When an O atom (bonded to S) of intact adsorbed MeSO3H on adsorbate-free W(110) (coverage 0.88 per nm²) is calculated with r²SCAN on r²SCAN+rVV10 geometries (remark: at best metastable, as a reacted form is lower; a charge-transfer final state, so the main line may lie higher), the atoms-in-molecules (AIM) charge on O with the core vacancy present and its charge counted is -0.75 e and the adsorbate Bader electron gain in the core-hole state (overstates charge transfer) is 0.46.

When hafnium substituting for yttrium paired with hafnium substituting for yttrium (Hf_Y–Hf_Y) in cubic Y2O3 in Ia-3 (charge 0, on the Y site with 6 O at 2.25 to 2.33 Å) is calculated with r2SCAN, the Bader effective charge of an individual O atom at a distance of 3.9 Å from the defect center is -1.43 e, the Bader effective charge of an individual O atom at a distance of 4.2 Å from the defect center is -1.43 e, the Bader effective charge of an individual O atom at a distance of 4.3 Å from the defect center is -1.45 e, the Bader effective charge of an individual Y atom at a distance of 5.0 Å from the defect center is 2.20 e and the Bader effective charge of an individual Y atom at a distance of 5.7 Å from the defect center is 2.10 e.

We ran r2SCAN on silicon substituting for aluminum paired with yttrium substituting for aluminum (Si_Al–Y_Al) in alpha-Al2O3 (charge -1, atom: O with 2 Al at 1.73 to 1.74 Å and 1 Y at 2.15 Å, 2.1 Å from the defect) and found that its QTAIM atomic charge of O in the ground state is -1.58 e and its change in O Bader charge relative to the perfect crystal is 0.09 e.

When the O–vacancy complex in Re in P63/mmc (O next to 3 Re) is calculated with r2SCAN, the partial charge on oxygen from Bader analysis is -1.01 e and the V_Bader(O) is 9.2 Å³.

When phosphorus substituting for germanium paired with a missing oxygen atom (P_Ge–V_O) in α-quartz GeO2 in P3121 (charge -1) is calculated with r2SCAN (remark: the vacancy's electrons may be shared out unevenly), the Bader effective charge of an individual O atom at a distance of 0.1 Å from the defect center is -1.51 e, the average Bader charge of 2 O atoms 2.5 Å from the defect center is -1.44 e, the Bader effective charge of an individual O atom at a distance of 2.8 Å from the defect center is -1.42 e, the Bader charge on a single Ge atom at 2.8 Å from the defect centre, the lower of 2 distinct values there is 1.93 e, the net Bader charge of one germanium atom located 2.8 Å from the center of the defect, for the higher-valued of 2 kinds of site there is 2.53 e and the Bader effective charge of an individual Ge atom at a distance of 2.9 Å from the defect center is 1.41 e.

We ran r²SCAN on r²SCAN+rVV10 geometries on a surface O atom (bonded to 2 H and Zr; donating an H bond to Se; 1.0 Å above the adsorbate-free surface's top heavy atom) beside reacted H2Se (split into HSe (on Zr) and H (on O)) on ZrO2(-111) (monoclinic, hydroxylated, bridging OH at 4.5 nm⁻²) (coverage 0.75 per nm²) (remark: other products may be lower) and found that its Q_Bader of O (ground state) is -1.34 e and its atoms-in-molecules (AIM) charge on O with the core vacancy present and its charge counted is -0.92 e.

We ran r²SCAN on r²SCAN+rVV10 geometries on a surface O atom (bonded to 2 Sn, and to Ga of the adsorbate; 0.7 Å below the adsorbate-free surface's top heavy atom) beside the adsorbed product of the step O-H* + GaEt3 → O-GaEt2* + C2H6 on hydroxylated rutile SnO2(110), with 4.7 terminal OH and 4.7 bridging OH per nm² (coverage 0.78 per nm²) (remark: the product may have lower forms) and found that its Q_Bader of O (ground state) is -1.28 e and its atoms-in-molecules (AIM) charge on O with the core vacancy present and its charge counted is -0.79 e.

We ran r2SCAN on aluminum substituting for hafnium paired with yttrium substituting for zirconium (Al_Hf–Y_Zr) in HfZrO4 in Pc (polar orthorhombic phase, Hf and Zr in alternate (001) planes, charge -2) and found that its O Bader charge averaged over 2 atoms of the type with the lower signed value among 2 types 3.1 Å from the defect center is -1.35 e, its net Bader charge of one oxygen atom located 3.1 Å from the center of the defect, for the higher-valued of 2 kinds of site there is -1.28 e, its Bader effective charge of an individual O atom at a distance of 3.4 Å from the defect center is -1.42 e, its Bader effective charge of an individual Zr atom at a distance of 3.5 Å from the defect center is 2.65 e, its Bader effective charge of an individual O atom at a distance of 3.8 Å from the defect center is -1.38 e and its Bader effective charge of an individual O atom at a distance of 3.9 Å from the defect center is -1.34 e.

We ran r2SCAN on titanium substituting for hafnium paired with yttrium substituting for hafnium (Ti_Hf–Y_Hf) in baddeleyite-type HfO2 (charge -1, atom: O with 1 Ti at 1.82 Å, 1 Hf at 2.15 Å and 1 Y at 2.24 Å, 1.8 Å from the defect) and found that its QTAIM atomic charge of O in the ground state is -1.21 e and its change in O Bader charge relative to the perfect crystal is 0.08 e.

We ran r2SCAN on gallium substituting for magnesium paired with a missing oxygen atom (Ga_Mg–V_O) in rocksalt MgO (charge +1, atom: O with 5 Mg at 2.09 to 2.12 Å and 1 Ga at 2.13 Å, 2.1 Å from the defect) and found that its QTAIM atomic charge of O in the ground state is -1.60 e and its change in O Bader charge relative to the perfect crystal is 0.07 e.

When an O atom (bonded to C and Hf, and to Cu of the surface; one of 2 alike) of intact adsorbed Hf(OtBu)4 on adsorbate-free Cu(111) (coverage 0.67 per nm²) is calculated with r²SCAN on r²SCAN+rVV10 geometries, the Q_Bader of O (ground state) is -1.21 e, the atoms-in-molecules (AIM) charge on O with the core vacancy present and its charge counted is -0.74 e and the adsorbate Bader electron gain in the core-hole state (overstates charge transfer) is 0.48.

When magnesium substituting for silicon paired with the oxygen interstitial (Mg_Si–O_i) in 4H-SiC (4H polytype, charge 0, on the C site with 4 Si at 1.88 to 1.90 Å and the Si site with 4 C at 1.88 to 1.89 Å, atom: O with 1 C at 1.32 Å, 1 Si at 1.67 Å and 1 Mg at 1.97 Å, part of the defect) is calculated with r2SCAN, the QTAIM atomic charge of O in the ground state is -1.46 e.

We ran r2SCAN on magnesium substituting for indium paired with molybdenum substituting for indium (Mg_In–Mo_In) in bixbyite In2O3 in Ia-3 (charge +2, on the In site with 6 O at 2.18 Å and the In site with 6 O at 2.13 to 2.23 Å, atom: O with 1 Mo at 1.82 Å and 2 In at 2.33 to 2.43 Å, 1.8 Å from the defect) and found that its QTAIM atomic charge of O in the ground state is -1.10 e and its change in O Bader charge relative to the perfect crystal is 0.19 e.

We ran r2SCAN on interstitial O in CoSi2 in Fm-3m (most stable site, O next to 2 Si, host Co displaced off the lattice sites) and found that its partial charge on oxygen from Bader analysis is -1.64 e and its V_Bader(O) is 12.4 Å³.

We ran r²SCAN on r²SCAN+rVV10 geometries on an O atom (bonded to Ru, and to Pt of the surface; one of 3 alike) of intact adsorbed RuO4 on adsorbate-free Pt(111) (coverage 0.94 per nm²) and found that its Q_Bader of O (ground state) is -0.70 e, its atoms-in-molecules (AIM) charge on O with the core vacancy present and its charge counted is -0.56 e and its adsorbate Bader electron gain in the core-hole state (overstates charge transfer) is 0.88.

We ran r2SCAN on strontium substituting for lanthanum paired with a missing oxygen atom (Sr_La–V_O) in A-type La2O3 (charge +1, on the O site with 4 La at 2.37 to 2.45 Å, atom: O with 5 La at 2.63 to 2.78 Å and 1 Sr at 2.68 Å, 2.7 Å from the defect) and found that its QTAIM atomic charge of O in the ground state is -1.44 e and its change in O Bader charge relative to the perfect crystal is 0.00 e.

When an O atom (bonded to H and O, and to Ti of the surface; donating an H bond to O) of intact adsorbed H2O2 on bare anatase TiO2(101) (coverage 0.86 per nm²) is calculated with r²SCAN on r²SCAN+rVV10 geometries, the Q_Bader of O (ground state) is -0.70 e.

When an O atom (bonded to 3 Hf at 1.99 to 2.31 Å; 2.7 Å from the defect's centre; 4.0 Å into the amorphous HfO2 from the electrode's outer plane) at interstitial O (1.9 Å into the amorphous HfO2 from the electrode's outer plane) in a stack of TiN(001)/amorphous HfO2/TiN(001) is calculated with r2SCAN (remark: one small model of the interface; the stack has a lower, rebuilt form; includes a wider rearrangement of the stack; atoms move off their sites), the topological (Bader) charge of O in the ground state is -1.31 e and the number of extra electrons on the core-ionised atom in bands within approximately 1 eV of the Fermi level is 0.00.

We ran r2SCAN on O trapped at a vacancy of N in Ti2CN in I41/amd (O next to 6 Ti) and found that its partial charge on oxygen from Bader analysis is -1.41 e and its V_Bader(O) is 10.9 Å³.

We ran r²SCAN on r²SCAN+rVV10 geometries on an O atom (in C5O5W; bonded to C) of the adsorbed product of the step W(CO)6 → W(CO)5* + CO* on clean TiN(100) (coverage 0.86 per nm²) (remark: the program warned about the relaxation's electronic state; the product may have lower forms) and found that its Q_Bader of O (ground state) is -1.13 e.

We ran r2SCAN on the oxygen interstitial (O_i) in TiTaN2 in I41/amd (most stable site, O next to 2 Ti and 2 Ta and 4 N) (remark: the real crystal is probably full of vacancies, unlike this ideal one) and found that its partial charge on oxygen from Bader analysis is -1.20 e and its V_Bader(O) is 7.5 Å³.

When a surface O atom (bonded to Zn, and to Hf of the adsorbate; accepting an H bond from O; 0.6 Å above the adsorbate-free surface's top heavy atom) beside intact adsorbed HfCl4 on hydroxylated wz-ZnO(0001) (5.6 μ-OH nm⁻²) (coverage 0.92 per nm²) is calculated with r²SCAN on r²SCAN+rVV10 geometries (remark: the slab has an unscreened polarization field; a bond of the surface opens), the Q_Bader of O (ground state) is -1.17 e and the atoms-in-molecules (AIM) charge on O with the core vacancy present and its charge counted is -0.72 e.

When oxygen substituting for nitrogen paired with silicon substituting for boron (O_N–Si_B) in cubic BN (charge 0, atom: O with 2 B at 1.44 Å and 1 Si at 1.68 Å, part of the defect) is calculated with r2SCAN, the QTAIM atomic charge of O in the ground state is -1.67 e.